Calculated properties

| formula | space group | system | functional | result |
|---|---|---|---|---|
| Zr4PtSi | P4/mcc | (101) surface, 8.3 Å film | DFT-PBEsol | surface energy 1.99 J/m2 |
| TaMo$_{6}$(0001) surface | R-3m | thickness t = 6.4 Å | DFT-PBEsol | work function 3.96 eV |
| Ti$_{3}$VC$_{2}$P$_{2}$ | P3m1 | - | DFT-PBEsol | density of states within about 0.2 eV of the Fermi level 0.511 states/eV per atom; shear modulus (Hill average) 121.0 GPa; Young's modulus (Hill average) 304.5 GPa; elastic constant C11 303.9 GPa; elastic constant C12 148.7 GPa; elastic constant C13 154.4 GPa |
| scheelite-type CaMoO$_{4}$ | I4$_{1}$/a | O-site As ($\mathrm{As_{O}}$), 1 out of 16 | HSE12s | calculated gap between filled and empty levels 1.280 eV; net spin moment of the cell 1 μB; largest spin moment on one atom 0.374 μB |